Simulation summary

Formula & Space group & Case & Method & Remark & Result \\
\hline
BaSrBiAt & R3m, No. 160 & neutral strontium monovacancy, 28-atom host supercell & DFT (PBEsol) & - & net spin moment of the cell 2 μB; largest spin moment on one atom 0.309 μB \\
Mg-In-Sn compound Mg$_7$InSn$_2$ & I4/mmm, No. 139 & - & hybrid DFT (HSE06) & doubtful: it includes the strain energy of another functional's geometry & formation energy -0.14 eV/atom \\
BaTiO$_3$ (barium titanate) & Pm, No. 6 & - & DFT (r2SCAN) & - & lattice constant a 3.981 Å; lattice constant b 3.981 Å; lattice constant c 4.085 Å \\
wurtzite-stannite Cu$_2$CdSiSe$_4$ & - & carbon at the selenium position (site 2 of 3), site fraction 1/16 & DFT (PBEsol) & - & substitution energy 3.40 eV \\